crystal; symmetry; system; theory; remark; result
MgO; I4/mmm; P substituting for O, under -1.2% of biaxial strain in the (001) plane, 1 in 16; SevenNet-l3i5 (machine-learned potential); -; energy of substitution 7.88 eV
Al5Sb2As3; Cm; -; DFT (r2SCAN); -; theoretical bandgap energy 1.26 eV
PbSnO2 (lead tin oxide); P4mm; two-dimensional crystal, N = 5 layers; hybrid DFT (HSE06); doubtful; WF 5.99 eV
TiMo2RuN2; Imm2; -; DFT (r2SCAN); -; near-Fermi-level density of states (DOS, window half-width ≈ 0.4 eV) 0.525 states/eV per atom